DFT (PBEsol) run on Q³ α-cristobalite SiO₂(101) surface (4.9 SiOH nm⁻²), band of the umbrella of CH3 bonded to C (mixed with the bend of CH bonded to two C and O; 5 modes per cell) at the reacting site after the step O-SiMe3* + [AlMe2(OiPr)]2 → O-Al2Me3(OiPr)2* + SiMe4 (earlier: SiMe3(NMe2) binds at O-H and loses NMe2 as HNMe2), supercell cross-section 1.6 nm² (remark: not checked against measurements; the product may have lower forms; rough, from few k-points) finished: in-plane IR intensity per cell (x + y) = 99 km/mol
r2SCAN+rVV10 run on (0001)-oriented β-Si₃N₄ with 6.0 NH₂ and 6.0 NH surface species per nm², band of the N-H stretch of weakly hydrogen-bonded NH bonded to two Si (2 modes per cell) at the reacting site after the step N-H* + N-Hf(NH2)3* → (N)2Hf(NH2)2* + NH3 (earlier: HfCl4 binds at N-H and loses Cl as HCl, then NH3 replaces the grafted group's Cl with NH2, releasing HCl (three times)), supercell cross-section 1.5 nm² (remark: not checked against measurements; the product may have lower forms) finished: IR band intensity per simulation cell (electric field along the surface normal) = 26 km/mol
r2SCAN+rVV10 run on otherwise H-covered Si(001)-2×1, band of the Si-H stretch of SiH bonded to three Si (one mode per cell) at the reacting site after the step Ge2H6(g) → Ge2H5* + H* (at the two atoms of one dimer (bare Si and bare Si)), 2.4 nm² cell (remark: not checked against measurements; the product may have lower forms) finished: IR band intensity per simulation cell (electric field along the surface normal) = 25 km/mol